A (1 1 0)-oriented surface of Ga2ZnBa8 (space group C2/m) (slab thickness = 5.5 Å) was studied in r²SCAN, where its surface formation energy equals 0.32 J/m2.

A (1 1 0)-oriented surface of Zn2ZrMg (space group Fm-3m) (slab thickness = 6.9 Å) was studied in r²SCAN, where its surface formation energy equals 1.34 J/m2.

Within PBEsol, a (1 0 0)-oriented surface of Na3BrI2 (space group Immm) (slab thickness = 11.0 Å) is found to have a surface formation energy of 0.24 J/m2.

Within rev-vdW-DF2, the (110) surface of BaScAuTe3 (space group P21/m) (11.5 Å film) (remark: doubtful: it includes the strain energy of another functional's geometry) is found to have a surface formation energy of 0.50 J/m2.

Within MACE-MPA-0 (machine-learned potential), a (0 0 1)-oriented surface of Zn2Ag2Au3 (space group C2/m) (slab thickness = 6.3 Å) is found to have a surface formation energy of 0.89 J/m2.

A (0 1 0)-oriented surface of Rh5Cr (space group Cmmm) (slab thickness = 11.2 Å) was studied in SevenNet-l3i5 (machine-learned potential), where its surface formation energy equals 2.05 J/m2.

A (1 0 0)-oriented surface of Zn5STe4 (space group Imm2) (slab thickness = 4.2 Å) was studied in vdW-DF2 (remark: doubtful: it includes the strain energy of another functional's geometry), where its surface formation energy equals 0.21 J/m2.

A (1 1 0)-oriented surface of InCoTi2 (space group C2/m) (slab thickness = 9.0 Å) was studied in HSE06 (remark: doubtful: it includes the strain energy of another functional's geometry), where its surface formation energy equals 1.74 J/m2.

Within r²SCAN, a (1 1 1)-oriented surface of ReRb2Cl6 (space group Fm-3m) (slab thickness = 23.0 Å) (remark: not the ground state) is found to have a surface formation energy of 0.09 J/m2.

A (1 0 0)-oriented surface of PtCo2Si2 (space group P4/mbm) (slab thickness = 13.2 Å) was studied in HSE06 (remark: doubtful: it includes the strain energy of another functional's geometry), where its surface formation energy equals 2.17 J/m2.

The (110) surface of ZrAuGa (space group Pnma) (6.9 Å film) was studied in HSEsol+SOC (remark: doubtful: it includes the strain energy of another functional's geometry), where its surface formation energy equals 1.98 J/m2.

Within EAM (force field), the (110) surface of TiFe3Al2 (space group P4/mmm) (12.2 Å film) is found to have a surface formation energy of 1.44 J/m2.

A (0 1 0)-oriented surface of Cd5Se3Te2 (space group R3m) (slab thickness = 8.8 Å) was studied in SOGGA (remark: doubtful: it includes the strain energy of another functional's geometry), where its surface formation energy equals 0.28 J/m2.

A (1 0 0)-oriented surface of AlCu3Ni4 (space group I4/mmm) (slab thickness = 5.4 Å) was studied in SevenNet-0 (machine-learned potential), where its surface formation energy equals 1.77 J/m2.

Within vdW-DF2, the (010) surface of Hf2TiN (space group Immm) (4.1 Å film) (remark: doubtful: it includes the strain energy of another functional's geometry) is found to have a surface formation energy of 1.59 J/m2.

A (0 0 1)-oriented surface of Pd5Pt2Fe2 (space group C2/m) (slab thickness = 7.8 Å) was studied in HISS (remark: doubtful: it includes the strain energy of another functional's geometry), where its surface formation energy equals 1.46 J/m2.